Simulation summary

transition-state theory on r2SCAN+rVV10 with PBEsol's prefactor run on a single Cu adatom at a B step (with a triangular microfacet), with W in every second site of its edge, of Cu(111) (remark: this method missed its lab check on barriers; the added element's arrangement is assumed) finished: per-path rate constant for interlayer hopping down the step at 25 °C = 3.8e+07 s⁻¹, per-path rate constant for interlayer hopping down the step at 100 °C = 3.5e+08 s⁻¹, per-path rate constant for interlayer hopping down the step at 250 °C = 4.4e+09 s⁻¹, per-path rate constant for interlayer hopping down the step at 400 °C = 1.8e+10 s⁻¹
transition-state theory on PBEsol with r2SCAN+rVV10's prefactor run on single Mo adatom at a step running parallel to the close-packed rows of Mo(110) (remark: the same calculation in r2SCAN+rVV10 missed its lab check on barriers) finished: per-path rate constant for interlayer hopping down the step at 25 °C = 2.1e-15 s⁻¹, per-path rate constant for interlayer hopping down the step at 100 °C = 5.7e-10 s⁻¹, per-path rate constant for interlayer hopping down the step at 250 °C = 0.00088 s⁻¹, per-path rate constant for interlayer hopping down the step at 400 °C = 2.4 s⁻¹
transition-state theory on PBEsol run on Ir monomer at a close-packed step on Rh(100) (remark: the same calculation in r2SCAN+rVV10 missed its lab check on barriers) finished: per-path rate constant for interlayer hopping down the step at 25 °C = 7.2e-16 s⁻¹, per-path rate constant for interlayer hopping down the step at 100 °C = 2.4e-10 s⁻¹, per-path rate constant for interlayer hopping down the step at 250 °C = 0.00049 s⁻¹, per-path rate constant for interlayer hopping down the step at 400 °C = 1.5 s⁻¹
transition-state theory on r2SCAN+rVV10 run on a single Ir adatom at a B step (with a triangular microfacet), with W in every second site of its edge, of Ir(111) (remark: this method missed its lab check on barriers; the added element's arrangement is assumed) finished: per-path rate constant for interlayer hopping down the step at 25 °C = 1e+07 s⁻¹, per-path rate constant for interlayer hopping down the step at 100 °C = 1.1e+08 s⁻¹, per-path rate constant for interlayer hopping down the step at 250 °C = 1.8e+09 s⁻¹, per-path rate constant for interlayer hopping down the step at 400 °C = 8.3e+09 s⁻¹
transition-state theory on PBEsol run on single ruthenium adatom at the Ag-substituted A step (square microfacet) of Ru(0001), Ag in every third edge site (remark: the same calculation in r2SCAN+rVV10 missed its lab check on barriers; the adatom is metastable, as it's lower once it enters or rearranges the surface; the added element's arrangement is assumed) finished: per-path rate constant for interlayer hopping down the step at 25 °C = 7.2e-06 s⁻¹, per-path rate constant for interlayer hopping down the step at 100 °C = 0.027 s⁻¹, per-path rate constant for interlayer hopping down the step at 250 °C = 310 s⁻¹, per-path rate constant for interlayer hopping down the step at 400 °C = 56000 s⁻¹
transition-state theory on RPBE run on lone Au adatom at a square-microfaceted A step on Co(0001) (remark: the same calculation in r2SCAN+rVV10 missed its lab check on barriers) finished: per-path rate constant for interlayer hopping down the step at 25 °C = 5.4e+06 s⁻¹, per-path rate constant for interlayer hopping down the step at 100 °C = 6.2e+07 s⁻¹, per-path rate constant for interlayer hopping down the step at 250 °C = 1e+09 s⁻¹, per-path rate constant for interlayer hopping down the step at 400 °C = 4.7e+09 s⁻¹
transition-state theory on RPBE run on lone Cu adatom at a square-microfaceted A step on Ni(111) (remark: the same calculation in r2SCAN+rVV10 missed its lab check on barriers) finished: per-path rate constant for interlayer hopping down the step at 25 °C = 110000 s⁻¹, per-path rate constant for interlayer hopping down the step at 100 °C = 3e+06 s⁻¹, per-path rate constant for interlayer hopping down the step at 250 °C = 1.4e+08 s⁻¹, per-path rate constant for interlayer hopping down the step at 400 °C = 1.1e+09 s⁻¹
transition-state theory on r2SCAN+rVV10 with PBEsol's prefactor run on a single Pt adatom at an A step (with a square microfacet) of Pt(111) (remark: this method missed its lab check on barriers; the slab's magnetism may be an artefact) finished: per-path rate constant for interlayer hopping down the step at 25 °C = 7700 s⁻¹, per-path rate constant for interlayer hopping down the step at 100 °C = 370000 s⁻¹, per-path rate constant for interlayer hopping down the step at 250 °C = 3e+07 s⁻¹, per-path rate constant for interlayer hopping down the step at 400 °C = 3.5e+08 s⁻¹
transition-state theory on r2SCAN+rVV10 run on Ag monomer at a close-packed step on W(110) (remark: this method missed its lab check on barriers; a lower route may have been missed; the slab's magnetism may be an artefact) finished: per-path rate constant for interlayer hopping down the step at 25 °C = 160000 s⁻¹, per-path rate constant for interlayer hopping down the step at 100 °C = 3.4e+06 s⁻¹, per-path rate constant for interlayer hopping down the step at 250 °C = 1.1e+08 s⁻¹, per-path rate constant for interlayer hopping down the step at 400 °C = 7.2e+08 s⁻¹
transition-state theory on RPBE with PBEsol's prefactor run on Al/Al(111), single adatom at an A-type step with alternating Al and Mn edge atoms (remark: the same calculation in r2SCAN+rVV10 missed its lab check on barriers; the added element's arrangement is assumed; only a scale, as the barrier is under 3 kT) finished: per-path rate constant for interlayer hopping down the step at 25 °C = 2e+12 s⁻¹, per-path rate constant for interlayer hopping down the step at 100 °C = 2.1e+12 s⁻¹, per-path rate constant for interlayer hopping down the step at 250 °C = 2.3e+12 s⁻¹, per-path rate constant for interlayer hopping down the step at 400 °C = 2.3e+12 s⁻¹